Simulation summary

[rigid-ion Morse (force field)] strontium zirconium tin oxide (Sr2ZrSnO6) in Pmm2 (remark: doubtful): shear modulus (Hill average) = 97.40 GPa, Young's modulus (Hill average) = 244.9 GPa, Poisson's ratio (Hill average) = 0.257, longitudinal speed of sound in a polycrystal = 7.216 km/s, transverse speed of sound in a polycrystal = 4.125 km/s, elastic Debye temperature = 566.7 K
[DFT-PBE] strontium calcium ruthenium oxide (SrCaRu2O6) in Amm2: density of states within about 0.2 eV of the Fermi level = 0.707 states/eV per atom
[DFT-PBE] Mg5Se2Te3 in C2/m: lowest optical phonon at the zone centre (negative if imaginary) = 37.06 cm⁻¹
[DFT-PBE] ScCuTe2 in P3m1: bulk modulus = 55 GPa